First-principles data

Calculations on CaSc2Zn9 [R-3m] with r2SCAN yield a mean Bader basin volume (Ca) of 13.9 Å³, a mean Bader basin volume (Sc) of 12.6 Å³ and a mean Bader basin volume (Zn) of 18.0 Å³.
Calculations on C32H26N2 [P-1] with r²SCAN+rVV10 yield a mean Bader basin volume (C) of 11.0 Å³, a mean Bader basin volume (H) of 6.6 Å³ and a mean Bader basin volume (N) of 13.9 Å³.
With r²SCAN+U, we obtain for Ba2TaWO6 [Fm-3m] a mean Bader basin volume (Ba) of 21.4 Å³, a mean Bader basin volume (Ta) of 8.9 Å³, a mean Bader basin volume (W) of 12.4 Å³ and a mean Bader basin volume (O) of 12.5 Å³.
With r2SCAN, we obtain for BaSrInSbO6 [F-43m] a mean Bader basin volume (Ba) of 21.5 Å³, a mean Bader basin volume (Sr) of 17.3 Å³, a mean Bader basin volume (In) of 10.7 Å³, a mean Bader basin volume (Sb) of 8.5 Å³ and a mean Bader basin volume (O) of 13.5 Å³.
Calculations on Ta4FeSi3 [I4/mcm] with r2SCAN yield a mean Bader basin volume (Ta) of 14.7 Å³, a mean Bader basin volume (Fe) of 12.0 Å³ and a mean Bader basin volume (Si) of 16.2 Å³.
Calculations on YPd5Sn2 [Immm] with r2SCAN yield a mean Bader basin volume (Y) of 14.5 Å³, a mean Bader basin volume (Pd) of 19.5 Å³ and a mean Bader basin volume (Sn) of 19.6 Å³.
With r2SCAN, we obtain for FePt5Ga2 [Cmmm] a mean Bader basin volume (Fe) of 9.8 Å³, a mean Bader basin volume (Pt) of 17.3 Å³ and a mean Bader basin volume (Ga) of 10.5 Å³.
Calculations on LiAcOI2 [P4/nmm] with r²SCAN+rVV10 yield a mean Bader basin volume (Li) of 4.3 Å³, a mean Bader basin volume (Ac) of 23.3 Å³, a mean Bader basin volume (O) of 14.3 Å³ and a mean Bader basin volume (I) of 48.3 Å³.
Calculations on Fr2SrNb2O7 [C2/m] with r2SCAN yield a mean Bader basin volume (Fr) of 36.3 Å³, a mean Bader basin volume (Sr) of 16.0 Å³, a mean Bader basin volume (Nb) of 9.0 Å³ and a mean Bader basin volume (O) of 14.0 Å³.
Calculations on Mg14GaSi [Amm2] with r2SCAN yield a mean Bader basin volume (Mg) of 14.1 Å³, a mean Bader basin volume (Ga) of 43.9 Å³ and a mean Bader basin volume (Si) of 46.7 Å³.
Calculations on Sr8Rh3IrO16 [I-4] with r2SCAN yield a mean Bader basin volume (Sr) of 16.4 Å³, a mean Bader basin volume (Rh) of 10.8 Å³, a mean Bader basin volume (Ir) of 11.2 Å³ and a mean Bader basin volume (O) of 13.2 Å³.
With r²SCAN+rVV10, we obtain for Tl2AcBiS4 [P2/m] a mean Bader basin volume (Tl) of 31.1 Å³, a mean Bader basin volume (Bi) of 22.9 Å³, a mean Bader basin volume (Ac) of 24.4 Å³ and a mean Bader basin volume (S) of 30.3 Å³.